Simulation summary

At the r²SCAN+rVV10 level, the reaction C3H9OSi* + H* → C3H10OSi at a full inhibitor layer of (diethylamino)trimethylsilane (bound by SiMe3(NEt2) + H* → SiC3H9* + C4H11N; 2.5 per nm²) on a-HfO2 (6.7 OH/nm²) (1.19 nm² surface unit cell) (remark: one patch of a glass that a learned potential made) shows a q_B(reacting Hf, TS) from Bader charge analysis of 2.72 e and a q_B(reacting H, TS) from Bader charge analysis of 0.61 e.
At the r²SCAN+rVV10 level, the reaction O-H* + O-HfBr3* → (O)2HfBr2* + HBr (later ligand exchange; following O-H* + HfBr4 → O-HfBr3* + HBr; the grafted Hf is bonded to one O and one OH of the surface) on amorphous SiO2 with 4.1 OH per nm² (1.45 nm² cell) (remark: one patch of a glass that a learned potential made) shows a net charge of the reacting Hf atom from Bader analysis of the transition state of 2.48 e and a net charge of the reacting Br atom from Bader analysis of the transition state of -0.42 e.
According to r²SCAN+rVV10, the reaction HfCl4 → HfCl3* + Cl* at a full inhibitor layer of trichloro(propyl)silane (bound by Si(nPr)Cl3 → SiC3H7Cl* + 2 Cl*; 1.3 per nm²), less one molecule per cell, on bare Ru(0001) surface (1.57 nm² surface unit cell) (remark: an unconfirmed saddle; the inhibitors move aside, over an unknown barrier) has a q_B(reacting Hf, TS) from Bader charge analysis of 2.07 e and a q_B(reacting Cl, TS) from Bader charge analysis of -0.56 e.